Simulation summary

compound & method & result \\
\hline
O2 on Rh(111), with oxygen at 3/8 ML, away from the pair & BEEF-vdW (VASP) & O2 dissociation barrier 0.00 eV; O2 dissociative adsorption energy -1.89 eV; work function before O2 arrives 6.29 eV \\
O$_2$ on the bare Nb(110) surface & r2SCAN (our DFT code, free layers: 2, k points: 12, layers: 4) & O2 dissociation barrier 0.00 eV; O2 dissociative adsorption energy -10.11 eV; work function before O2 arrives 4.59 eV \\
O$_2$ on a clean Pd monolayer on Ru(0001) & HSE06 (our DFT code, layers: 4) & O2 dissociation barrier 1.52 eV; O2 dissociative adsorption energy -0.42 eV; work function before O2 arrives 5.03 eV \\
O$_2$ on the bare Os(0001) surface & r2SCAN (VASP) & O2 dissociation barrier 0.00 eV; O2 dissociative adsorption energy -4.88 eV; work function before O2 arrives 5.24 eV \\
O$_2$ on an O-precovered Pd monolayer on Au(111) (1/4 ML O) & the mean of r2SCAN and BEEF-vdW & O2 dissociation barrier 0.57 eV; O2 dissociative adsorption energy -1.66 eV; work function before O2 arrives 5.76 eV \\
O$_2$ on an O-precovered Pd monolayer on Pt(111) (1/2 ML O) & r2SCAN (our DFT code, free layers: 2, k points: 12, layers: 4) & O2 dissociation barrier 1.47 eV; O2 dissociative adsorption energy 0.29 eV; work function before O2 arrives 6.26 eV \\
O2 on a monolayer of Pd on Os(0001), bare & the mean of r2SCAN and BEEF-vdW & O2 dissociation barrier 0.46 eV; O2 dissociative adsorption energy -1.09 eV; work function before O2 arrives 5.10 eV \\
O$_2$ on Ru(0001) with 3/8 ML of preadsorbed O next to the pair & the mean of r2SCAN and BEEF-vdW & O2 dissociation barrier 0.00 eV; O2 dissociative adsorption energy -3.83 eV; work function before O2 arrives 5.73 eV \\
O$_2$ on monolayer molybdenum supported on tungsten (110) at an oxygen coverage of 3/8 monolayer (oxygen placed next to the pair) & BEEF-vdW (Quantum ESPRESSO, free layers: 2, k points: 12, layers: 4) & O2 dissociation barrier 0.00 eV; O2 dissociative adsorption energy -7.12 eV; work function before O2 arrives 5.20 eV \\
O2 on a monolayer of Pt on Ir(111), with oxygen at 3/8 ML, away from the pair & the mean of r2SCAN and BEEF-vdW & O2 dissociation barrier 0.83 eV; O2 dissociative adsorption energy 0.54 eV \\
O$_2$ on O-precovered Co(0001) (θ$_O$ = 3/8 ML, O away from the pair) & the mean of r2SCAN and BEEF-vdW & O2 dissociation barrier 0.00 eV; O2 dissociative adsorption energy -2.50 eV; work function before O2 arrives 6.26 eV \\
O$_2$ on (111)-oriented palladium with an oxygen adlayer of 1/4 monolayer & r2SCAN (our DFT code, free layers: 2, k points: 12, layers: 4) & O2 dissociation barrier 0.76 eV; O2 dissociative adsorption energy -1.17 eV; work function before O2 arrives 5.79 eV \\
O$_2$ on an O-precovered Rh monolayer on Ru(0001) (3/4 ML O) & BEEF-vdW (VASP, free layers: 2, k points: 12, layers: 4) & O2 dissociation barrier 1.32 eV; O2 dissociative adsorption energy -0.56 eV; work function before O2 arrives 6.69 eV \\
O$_2$ on an O-precovered Rh monolayer on Ir(111) (1/2 ML O) & BEEF-vdW (VASP, free layers: 2, k points: 12, layers: 4, spin orbit: False) & O2 dissociation barrier 0.41 eV; O2 dissociative adsorption energy -1.52 eV; work function before O2 arrives 6.52 eV \\
O$_2$ on Ir(111) with 3/8 ML of preadsorbed O next to the pair & r2SCAN (VASP, free layers: 2, k points: 12, layers: 4, spin orbit: False) & O2 dissociation barrier 0.20 eV; O2 dissociative adsorption energy -1.90 eV; work function before O2 arrives 5.95 eV \\
O$_2$/Pt(111) (strain ε = +2%, θ$_O$ = 3/8 ML, O distant from the pair) & HSE06 (VASP) & O2 dissociation barrier 1.11 eV; O2 dissociative adsorption energy -0.89 eV; work function before O2 arrives 6.28 eV \\